Calculated properties

a free-standing (001) film of 6 cation layers cut from anatase (I41/amd) TiO2, 2×2 cell, with 1 H2O taken up on each face per 57 Å² cell
functional: r2SCAN+rVV10
remark: not checked against measurements; these methods wrongly put other TiO2 phases below rutile
E_rel (refs. bulk P42/mnm rutile and free H2O, 0 K): 281.3 meV per cation
ΔE_bulk of the parent crystal vs. rutile (P42/mnm): -4.3 meV per cation

an adlayer of BH on Co(0001), 0.85 nm² cell
functional: optB88-vdW//rev-vdW-DF2
remark: not checked against measurements; lies above a mixture of thinner and denser layers in rev-vdW-DF2
integral formation energy per adsorbate at 9.4 nm⁻², BH3(g)/H2(g) references: -1.34 eV
integral formation energy per adsorbate at 16.5 nm⁻², BH3(g)/H2(g) references: -1.30 eV

the gas-phase dissociative electron attachment e⁻ + IrCp(CO)(NH3) → Ir(CO)(NH3)⁻ + Cp
functional: B2GP-PLYP-D3(BJ)//ωB97X-D3(BJ)
remark: not checked against measurements
thermochemical reaction threshold ΔE(0 K): 2.30 eV

bare Cu(111), reaction MeSO3H → CH3O3S* + H* (by C-H scission; MeSO3H = methanesulfonic acid), 0.88 nm² cell, gas at 10 Pa
functional: transition-state theory on rev-vdW-DF2//r2SCAN+rVV10
remark: this method missed its lab check on sticking probabilities; with estimated vibrations
log10(k/s⁻¹) from the adsorbed state at 250 °C: -0.5

zinc-blende InP (#216), phosphorus-site gallium, net spin 1 μB at charge -1 and 0 μB at charge -2
functional: HSE06
remark: such barriers missed their lab check, and real ones can be far lower
classical electron trapping barrier from configuration-coordinate potential energy curves, defect charge -1 before capture: 0.00 eV
Marcus barrier for conduction-band electron capture by the -1 charge state: 0.00 eV
activation barrier for capture of a hole at charge -2, Marcus model: 0.68 eV

BHBr2* → BHBr* + Br* on Mo(110)
functional: harmonic transition-state theory on RPBE//rev-vdW-DF2
remark: the saddle is mainly another motion than the bond's breaking
log10 of the forward rate constant in s⁻¹ at 200 °C: 12.0
log10 of the forward rate constant in s⁻¹ at 300 °C: 12.0
log10 of the forward rate constant in s⁻¹ at 400 °C: 12.1
log10 k_b (s⁻¹ per site, unit coverages) at 300 °C: 1.8
log10 of the reactive sticking coefficient at 300 °C: 0.0

interstitial C atom in the subsurface layers of the Al/Co-terminated CoAl(110) slab, 1.5 C atoms/nm², most stable site up to 2.15 Å deep
functional: rev-vdW-DF2
remark: this method missed its lab check on pure metals
carbon absorption energy from CH4 gas with release of 2 H2 to the gas phase (positive = endothermic): 2.20 eV
energy with respect to surface-adsorbed C: 0.61 eV

amorphous HfO2 with 6.7 OH per 100 Å² of surface, tetrakis(dimethylamido)hafnium adsorbed on a full inhibitor layer of methoxytrimethylsilane (bound by SiMe3(OMe) + H* → SiC3H9* + CH4O; 2.5 per nm²), 1.19 nm² cell
functional: rev-vdW-DF2//r2SCAN+rVV10
remark: not checked against measurements; one patch of a glass that a learned potential made
adsorption energy of the intact molecule, negative when bound: -0.70 eV

sphalerite-structure GaN:In (4.17 at.% of cations), stress-free, one quasi-random Ga46In2N48 cell
functional: r2SCAN
remark: not checked against measurements
cell length a: 4.519 Å

amorphous SiO2 with 4.1 OH per 100 Å² of surface, reaction [C4H12NSi]* + Mo(cht)(CO)3 → [C4H12NSi]Mo(cht)(CO)2* + CO (Mo(cht)(CO)3 = tricarbonyl(cycloheptatriene)molybdenum) at a full inhibitor layer of bis(dimethylamino)dimethylsilane (bound by SiMe2(NMe2)2 + H* → SiC4H12N* + C2H7N; 2.1 per nm²), less one molecule per cell,, 1.45 nm² cell, gas at 10 Pa
functional: transition-state theory on ωB97M-V//r2SCAN+rVV10
remark: not checked against measurements; a lower path may exist; from a constrained structure, not a true saddle; one patch of a glass that a learned potential made; the constraint may raise the top; the reference layer relaxed to a lower form; the slab has a lower form; with estimated vibrations
log10(r_net / s⁻¹) per site at 150 °C, competing reactions neglected: -13.5
log10(r_net / s⁻¹) per site at 250 °C, competing reactions neglected: -11.2
log10(r_net / s⁻¹) per site at 350 °C, competing reactions neglected: -9.6

an O vacancy holding one H in amorphous In-Ga-Zn oxide (In:Ga:Zn = 3:2:1), charge -1, with H bonded to In at 1.83 Å, In at 2.11 Å, In at 2.37 Å, and 2.43 Å from the nearest O
functional: r2SCAN
remark: a learned potential made the glass; this method's wavenumbers just missed their lab check
highest harmonic vibrational frequency of H: 1434 1/cm
H Bader charge: -0.48 e

dissociation of adsorbed SiClF into SiF* and Cl* on Si-terminated CoSi2(111)
functional: RPBE//rev-vdW-DF2
E_a from the adsorbed reactant: 0.90 eV

the reaction SiHBr2* → SiHBr* + Br* on Si-terminated ZrSi2(021) (axes c < a < b)
functional: rev-vdW-DF2
remark: this method missed its lab check
E_a from the adsorbed reactant: 0.46 eV

a-InGaZnO (In:Ga:Zn = 5:1:6), O atom (bonded to 1 In and 3 Zn; 3.02 Å from the defect) at an O vacancy holding one H (charge -1; as H on metal; the missing O was bonded to 4 In; nearest metals In at 1.7 Å, In at 2.2 Å, In at 2.3 Å, In at 2.6 Å and In at 3.7 Å)
functional: r2SCAN
remark: such values missed their lab check; a learned potential made the glass; it may ionize in a larger cell; metals trap two of the electrons, and in HSE06 such forms are almost never as stable as charge +1; the sign means little, as η is near 1
¹⁷O quadrupole coupling constant (C_Q): -1.38 MHz
electric field gradient asymmetry parameter: 0.97

vacancy-compensated La-doped Pca2₁ ZrO2 (La on 6.25% of cation sites, vacancies on 1.56% of O sites) with the dopants filling adjacent cation planes normal to b in turn, stress-free, Zr30La2O63 cell, single domain, axis 1 the long one and 3 along the polarization as counted from fluorite
functional: LDA
remark: not checked against measurements
second-order elastic constant C11: 365 GPa
second-order elastic constant C22: 370 GPa
second-order elastic constant C33: 358 GPa
second-order elastic constant C23: 135 GPa
second-order elastic constant C13: 121 GPa
second-order elastic constant C12: 154 GPa

gas-phase dissociative ionization e⁻ + GaMe(OH)2 → Ga(OH)2⁺ + CH3 + 2 e⁻
functional: PBE0-D3(BJ)//ωB97X-D3(BJ)
remark: not checked against measurements
thermochemical reaction threshold ΔE(0 K): 10.94 eV

cleavage of the Si–C bond in Si(CH2SiH3)(OH)2-CH2SiH3 (model cluster for SiC or SiCO) by aqueous F⁻, 3 further explicit waters, etchant at 1 mol/L, associative path
functional: B3LYP-D4/C-PCM
remark: this method missed its lab check
free energy difference at 25 °C between the two points that fix the ωB97M-V barrier (upper minus lower): 165.0 kJ mol⁻¹

hydroxylated m-ZrO2(-111) with 4.5 × 10¹⁴ bridging OH/cm², reaction [C6H5N]H* + Ru(EtCp)2 → [C6H5N]Ru(EtCp)* + EtCpH (Ru(EtCp)2 = bis(ethylcyclopentadienyl)ruthenium) at a full inhibitor layer of aniline (bound by aniline + OH* → C6H6N* + H2O; 2.3 per nm²), less one molecule per cell,, 1.33 nm² cell, gas at 10 Pa
functional: transition-state theory on optB88-vdW//r2SCAN+rVV10
remark: not checked against measurements; with estimated vibrations
log10(k/s⁻¹) from the adsorbed state at 250 °C: -14.2

amorphous Ga-Zn oxide (Ga:Zn = 1:5), O atom (neighbours Ga at 1.82 Å (which has 4 O), Ga at 1.92 Å (4 O), Zn at 2.08 Å (4 O), Zn at 2.30 Å (3 O); 2.85 Å from the defect) at interstitial H (charge -1; as H on metal; nearest metals Zn at 1.6 Å, Zn at 2.7 Å, Zn at 2.8 Å, Zn at 3.0 Å and Zn at 3.2 Å)
functional: LAK on r2SCAN geometries
remark: such values missed their lab check; a learned potential made the glass; usually not the lowest form at this charge; includes a lasting rearrangement of the glass
¹⁷O quadrupole coupling constant (C_Q): 1.40 MHz
electric field gradient asymmetry parameter: 0.30

gaseous SrH, name: strontium monohydride
functional: binary-encounter-Bethe (BEB) theory on Hartree-Fock orbitals with an ωB97M-V threshold
remark: not checked against measurements
total EI cross section (50 eV): 7.04 Å²
total EI cross section (70 eV): 6.15 Å²
total EI cross section (100 eV): 5.12 Å²
total EI cross section (200 eV): 3.29 Å²
total EI cross section (500 eV): 1.65 Å²
total EI cross section (1000 eV): 0.941 Å²

2H-MoS2 (#194), molybdenum-site potassium
functional: r2SCAN+rVV10 with HSE06 band edges
remark: not converged with the cell's size; a lower state may be missing
zero-phonon line energy E_ZPL for capture of an electron by the defect with charge -1: 0.77 eV
reorganisation energy λ for electron capture by a centre of charge -1: 0.16 eV
⟨ħω⟩ (e⁻ capture, initial q = -1): 20 meV
lower bound on the electron–phonon coupling strength (Huang–Rhys S) for electron capture at defect charge -1: 7.8
classical electron capture barrier ΔE_b (initial charge -1): 0.59 eV
emission bandwidth at 300 K for electron capture by a center of charge -1: 0.22 eV

B3 AlAs, oxygen in an interstitial position, in the lowest form on its migration path
functional: PBEsol
remark: a rival form or path lies close; not checked against measurements
principal value of the isotropic elastic dipole tensor, P, for q = -2 and E_F = E_VBM (positive = expansive): 0.5 eV

amorphous Al2O3 with 7.2 OH per 100 Å² of surface, reaction [C5H7O2]* + Ru(tmm)(CO)3 → [C5H7O2]Ru(tmm)(CO)2* + CO (Ru(tmm)(CO)3 = tricarbonyl(trimethylenemethane)ruthenium) at a full inhibitor layer of acetylacetone (enol) (bound by Hacac + OH* → C5H7O2* + H2O; 3.6 per nm²), less one molecule per cell,, 1.11 nm² cell, gas at 10 Pa
functional: transition-state theory on ωB97M-V//r2SCAN+rVV10
remark: not checked against measurements; an unconfirmed saddle; one patch of a glass that a learned potential made; the slab has a lower form; with estimated vibrations
Arrhenius activation energy referenced to the adsorbed state at 250 °C: 1.74 eV
log10(k/s⁻¹) from the adsorbed state at 250 °C: -4.8
log10(k_rev/s⁻¹) at 250 °C: 5.7
log10 of the reaction probability at 250 °C: -18.4

pre-reaction complex of the gas-phase oxidative addition RhCl(PF3)2 + NH3 → RhH(NH2)Cl(PF3)2, singlet
functional: ωB97X-D3(BJ)
N–H distance (bond broken in the reaction): 1.02 Å
bond order (Mayer) of the N–H bond broken on going from reactants to products: 0.95
Rh–N distance (bond formed in the reaction): 2.15 Å
Mayer bond index of the Rh-N bond that the reaction creates: 0.45
Rh–H distance (bond formed in the reaction): 2.57 Å
Mayer bond index of the Rh-H bond that the reaction creates: 0.00